Computed values

LaTaN2O [Fmmm], (110) face, 8.4 Å film | MACE-MPA-0 (machine-learned potential) | surface energy per unit area: 1.07 J/m^2
B2 nickel monoaluminide, (110) face, 8.2 Å film | SevenNet-l3i5 (machine-learned potential) | surface energy per unit area: 1.48 J/m^2